compound & space group & system & functional & remark & result \\
\hline
Ba$_{2}$InGa$_{3}$ & Fmmm & neutral Ga vacancy defect (site 2 of 2), pure-element reservoirs, 24-atom supercell & r²SCAN & - & formation energy 1.67 eV \\
CsAu$_{2}$F$_{7}$ & C2/c & - & HSE06 & - & a-axis lattice constant 11.56 angstrom; unit-cell parameter b 11.02 angstrom; c-axis lattice parameter 7.688 angstrom; D$_{calc}$ 5.341 g cm⁻³; mean nearest-neighbour (NN) spacing 2.032 angstrom; β (conventional cell) 123.0 degrees \\
YRuZn2 & I4/mmm & (100) surface, 6.0 Å film & PBEsol & - & surface energy σ 1.67 J/m2 \\
In$_{2}$Al$_{3}$P$_{2}$As$_{3}$ & C2 & (100) surface, 4.5 Å thin film & HSE06 & - & CBM depth below vacuum 4.50 eV \\
filled skutterudite CaFe$_{4}$Sb$_{12}$ & - & Ge on the Sb site, 1/24 substitution & r²SCAN & doubtful & density of states within about 0.4 eV of the Fermi energy 0.453 states/eV per atom \\
Ni$_{8}$ZnSi$_{2}$ & Immm & - & PBEsol & - & bulk modulus B 207 GPa \\
Mg$_{6}$Si$_{2}$N & Fm$\bar{3}$m & (111) surface, 19.5 Å thin film & LDA & doubtful: it includes the strain energy of another functional's geometry & surface energy σ 0.84 J/m2 \\
Zr$_{5}$Pb$_{3}$Te & P6$_{3}$/mcm & neutral Zr vacancy defect (7-fold site), pure-element reservoirs, 36-atom supercell & HSE06 & doubtful: it includes the strain energy of another functional's geometry & formation energy 1.51 eV \\
Hf$_{5}$Ti$_{2}$C$_{7}$ & P$\bar{1}$ & neutral Ti on the Hf site (site 1 of 3), supercell of 42 atoms & r²SCAN & - & avg. 1NN radial relaxation around the defect (+ outward, − inward) -0.043 angstrom; maximum host-atom displacement 0.048 angstrom \\
TaVO$_{5}$ & Pnma & Cr on the vanadium site, 1/4 substitution & r²SCAN+rVV10 & - & theoretical widest band gap in the vicinity of the Fermi level 1.485 eV; theoretical energy of the lowest unoccupied state relative to the highest occupied state 0.166 eV \\
Na$_{4}$MgZnCl$_{4}$Br$_{4}$ & Immm & - & HSE06 & - & theoretical band gap 4.75 eV \\
RuNi4Al5 & P4/m & (110) surface, 13.6 Å film & HSE06 & doubtful: it includes the strain energy of another functional's geometry & surface energy σ 2.15 J/m2 \\